DFT results

According to PET-MAD-S 1.6 (machine-learned potential), monoclinic HfO2 (P21/c) (-3.6% uniaxial strain along [100]) has a strain energy of 10.61 meV/atom and a stress along the uniaxial loading direction (positive for tension) of -7.789 GPa.
According to r²SCAN, AlBP₂ (P3m1, trigonal) (+1.5% uniaxial strain along [1-100]) has a strain energy of 2.061 meV/atom and a stress along the uniaxial loading direction (positive for tension) of 2.781 GPa.